According to RPBE//r2SCAN+rVV10, the reaction Si (adatom) + Ge (top layer) → Si (top layer) + Ge (adatom) (incorporation of an adatom) on adsorbate-free Ge-terminated Si(001) surface with 2×1 periodicity (2.36 nm² surface cell) (remark: not checked against measurements) has an incorporation energy (negative if favourable) of -0.32 eV. At the rev-vdW-DF2//r2SCAN+rVV10 level, the reaction Sn (adatom) + Sb (top layer) → Sn (top layer) + Sb (adatom) (incorporation of an adatom) on clean Si(001)-2×1, with its top layer of Sb (2.36 nm² supercell) (remark: not checked against measurements; includes a rearrangement of the surface) shows an incorporation energy (negative if favourable) of 0.65 eV. According to r2SCAN+rVV10, the reaction Sb (adatom) + Si (top layer) → Sb (top layer) + Si (adatom) (incorporation of an adatom) on bare Si(001)-(2×1) surface, biaxial strain +1.5% (2.44 nm² surface cell) (remark: not checked against measurements) has an incorporation energy (negative if favourable) of -0.29 eV. According to RPBE//r2SCAN+rVV10, the reaction S (adatom) + Sb (top layer) → S (top layer) + Sb (adatom) (incorporation of an adatom) on adsorbate-free Sb-terminated Si(001) surface with 2×1 periodicity (2.36 nm² surface cell) (remark: not checked against measurements) has an incorporation energy (negative if favourable) of 0.14 eV. At the rev-vdW-DF2//r2SCAN+rVV10 level, the reaction In (adatom) + Si (top layer) → In (top layer) + Si (adatom) (incorporation of an adatom) on bare Si(001)-(2×1) surface, biaxial strain −3.0% (2.22 nm² surface cell) (remark: not checked against measurements; includes a rearrangement of the surface) shows an incorporation energy (negative if favourable) of 0.96 eV. According to HSE06-D3(BJ)//r2SCAN+rVV10, the reaction Mg (adatom) + Ga (top layer) → Mg (top layer) + Ga (adatom) (incorporation of an adatom) on clean GaN (11-20) (1.14 nm² surface cell) (remark: not checked against measurements) has an incorporation energy (negative if favourable) of -0.74 eV. According to rev-vdW-DF2//r2SCAN+rVV10, the reaction C (adatom) + Si (top layer) → C (top layer) + Si (adatom) (incorporation of an adatom) on bare Si(001)-(2×1) surface, biaxial strain −3.0% (2.22 nm² surface cell) (remark: not checked against measurements) has an incorporation energy (negative if favourable) of -0.68 eV. At the HSE06-D3(BJ)//r2SCAN+rVV10 level, the reaction B (adatom) + Ge (top layer) → B (top layer) + Ge (adatom) (incorporation of an adatom) on clean Ge(001)-(2×1) (2.56 nm² surface cell) (remark: not checked against measurements; includes a rearrangement of the surface) shows an incorporation energy (negative if favourable) of -0.94 eV. According to r2SCAN+rVV10, the reaction Sb (adatom) + As (top layer) → Sb (top layer) + As (adatom) (incorporation of an adatom) on clean GaAs (110) (1.35 nm² surface cell) (remark: not checked against measurements) has an incorporation energy (negative if favourable) of 0.37 eV. At the HSE06-D3(BJ)//r2SCAN+rVV10 level, the reaction Zn (adatom) + Al (top layer) → Zn (top layer) + Al (adatom) (incorporation of an adatom) on clean AlN (11-20) (1.07 nm² surface cell) (remark: not checked against measurements) shows an incorporation energy (negative if favourable) of 1.95 eV. At the RPBE//r2SCAN+rVV10 level, the reaction Bi (adatom) + Si (top layer) → Bi (top layer) + Si (adatom) (incorporation of an adatom) on bare Si(001)-(2×1) surface, biaxial strain +1.5% (2.44 nm² surface cell) (remark: not checked against measurements; includes a change in the dimers' buckling and spins; includes a rearrangement of the surface) shows an incorporation energy (negative if favourable) of 0.17 eV. According to r2SCAN+rVV10, the reaction Ga (adatom) + As (top layer) → Ga (top layer) + As (adatom) (incorporation of an adatom) on clean Si(001)-2×1, with its top layer of As (2.36 nm² cell) (remark: not checked against measurements) has an incorporation energy (negative if favourable) of -0.17 eV. According to RPBE//r2SCAN+rVV10, the reaction Pb (adatom) + Si (top layer) → Pb (top layer) + Si (adatom) (incorporation of an adatom) on clean Si(001)-2×1, strained by +1.5% in its plane (2.44 nm² cell) (remark: not checked against measurements) has an incorporation energy (negative if favourable) of 0.41 eV. According to rev-vdW-DF2//r2SCAN+rVV10, the reaction Al (adatom) + Ge (top layer) → Al (top layer) + Ge (adatom) (incorporation of an adatom) on adsorbate-free Ge-terminated Si(001) surface with 2×1 periodicity (2.36 nm² surface cell) (remark: not checked against measurements; includes a rearrangement of the surface) has an incorporation energy (negative if favourable) of 0.01 eV. According to rev-vdW-DF2//r2SCAN+rVV10, the reaction Be (adatom) + Ga (top layer) → Be (top layer) + Ga (adatom) (incorporation of an adatom) on clean GaN (11-20) (1.14 nm² surface cell) (remark: not checked against measurements) has an incorporation energy (negative if favourable) of -2.02 eV. At the HSE06-D3(BJ)//r2SCAN+rVV10 level, the reaction In (adatom) + Ge (top layer) → In (top layer) + Ge (adatom) (incorporation of an adatom) on adsorbate-free Ge-terminated Si(001) surface with 2×1 periodicity (2.36 nm² surface cell) (remark: not checked against measurements; its electronic state is in doubt) shows an incorporation energy (negative if favourable) of 0.80 eV. According to r2SCAN+rVV10, the reaction P (adatom) + As (top layer) → P (top layer) + As (adatom) (incorporation of an adatom) on clean AlAs (110) (1.36 nm² surface cell) (remark: not checked against measurements) has an incorporation energy (negative if favourable) of -0.24 eV. At the r2SCAN+rVV10 level, the reaction Ge (adatom) + Ga (top layer) → Ge (top layer) + Ga (adatom) (incorporation of an adatom) on clean GaN(10-10) (1.32 nm² cell) (remark: not checked against measurements) shows an incorporation energy (negative if favourable) of -0.48 eV. According to HSE06-D3(BJ)//r2SCAN+rVV10, the reaction Ge (adatom) + Al (top layer) → Ge (top layer) + Al (adatom) (incorporation of an adatom) on clean AlN(10-10) (1.23 nm² cell) (remark: not checked against measurements) has an incorporation energy (negative if favourable) of 1.23 eV. According to RPBE//r2SCAN+rVV10, the reaction Ga (adatom) + Ge (top layer) → Ga (top layer) + Ge (adatom) (incorporation of an adatom) on adsorbate-free Ge-terminated Si(001) surface with 2×1 periodicity (2.36 nm² surface cell) (remark: not checked against measurements) has an incorporation energy (negative if favourable) of 0.11 eV. According to HSE06-D3(BJ)//r2SCAN+rVV10, the reaction Ga (adatom) + Al (top layer) → Ga (top layer) + Al (adatom) (incorporation of an adatom) on clean AlAs (110) (1.36 nm² surface cell) (remark: not checked against measurements; includes a rearrangement of the surface) has an incorporation energy (negative if favourable) of 0.66 eV. According to r2SCAN+rVV10, the reaction Sb (adatom) + P (top layer) → Sb (top layer) + P (adatom) (incorporation of an adatom) on bare InP(110) (1.47 nm² supercell) (remark: not checked against measurements; includes a rearrangement of the surface) has an incorporation energy (negative if favourable) of 0.34 eV. At the r2SCAN+rVV10 level, the reaction Se (adatom) + Ge (top layer) → Se (top layer) + Ge (adatom) (incorporation of an adatom) on clean Ge(001)-(2×1) (2.56 nm² surface cell) (remark: not checked against measurements) shows an incorporation energy (negative if favourable) of 0.00 eV. According to HSE06-D3(BJ)//r2SCAN+rVV10, the reaction N (adatom) + Si (top layer) → N (top layer) + Si (adatom) (incorporation of an adatom) on bare Si(001)-(2×1) surface, biaxial strain −1.5% (2.29 nm² surface cell) (remark: not checked against measurements) has an incorporation energy (negative if favourable) of -0.57 eV. According to RPBE//r2SCAN+rVV10, the reaction As (adatom) + Si (top layer) → As (top layer) + Si (adatom) (incorporation of an adatom) on bare Si(001)-(2×1) surface, biaxial strain +3.0% (2.51 nm² surface cell) (remark: not checked against measurements; a bare dimer is flat rather than buckled in some state; on this stretched face a flat dimer may be lower) has an incorporation energy (negative if favourable) of -0.24 eV. At the RPBE//r2SCAN+rVV10 level, the reaction Sn (adatom) + Ge (top layer) → Sn (top layer) + Ge (adatom) (incorporation of an adatom) on adsorbate-free Ge-terminated Si(001) surface with 2×1 periodicity (2.36 nm² surface cell) (remark: not checked against measurements) shows an incorporation energy (negative if favourable) of 0.21 eV. According to r2SCAN+rVV10, the reaction Si (adatom) + Al (top layer) → Si (top layer) + Al (adatom) (incorporation of an adatom) on clean AlN (10-10) (1.23 nm² surface cell) (remark: not checked against measurements) has an incorporation energy (negative if favourable) of 0.05 eV. At the r2SCAN+rVV10 level, the reaction Mg (adatom) + Al (top layer) → Mg (top layer) + Al (adatom) (incorporation of an adatom) on clean AlN (11-20) (1.07 nm² surface cell) (remark: not checked against measurements) shows an incorporation energy (negative if favourable) of 0.60 eV. According to HSE06-D3(BJ)//r2SCAN+rVV10, the reaction Te (adatom) + Si (top layer) → Te (top layer) + Si (adatom) (incorporation of an adatom) on bare Si(001)-(2×1) surface, biaxial strain +1.5% (2.44 nm² surface cell) (remark: not checked against measurements; includes a change in the dimers' buckling and spins) has an incorporation energy (negative if favourable) of 0.47 eV. According to ωB97M-V//r2SCAN+rVV10, the reaction Zn (adatom) + Ga (top layer) → Zn (top layer) + Ga (adatom) (incorporation of an adatom) on clean GaN (11-20) (1.14 nm² surface cell) (remark: not checked against measurements) has an incorporation energy (negative if favourable) of 0.25 eV. According to HSE06-D3(BJ)//r2SCAN+rVV10, the reaction In (adatom) + Al (top layer) → In (top layer) + Al (adatom) (incorporation of an adatom) on clean AlN (10-10) (1.23 nm² surface cell) (remark: not checked against measurements; includes a rearrangement of the surface) has an incorporation energy (negative if favourable) of 2.27 eV.